DFT results

## CaMgCu4Si2Se6Te2 [Cm, #8]
LDA results
remark: doubtful: it includes the strain energy of another functional's geometry
excess enthalpy over a mechanical mixture of Cm MgCu2SiSe3Te and Cm CaCu2SiSe3Te: 8.563 meV per atom